Simulation summary

O vacancy adjacent to the Si(001)/SiO2 interface in model 3, 2-coordinated site (all Si) in amorphous SiO2, 5.6 Å away from interface 1
functional: TASK
remark: one site in one model; one charge is only metastable; includes a wider rearrangement of the stack; not converged with the cell's size; the same calculation in HSE06 missed its lab check
+2/+1 trap level above the silicon valence band edge: 1.13 eV
+2/0 trap level above the silicon valence band edge: -0.80 eV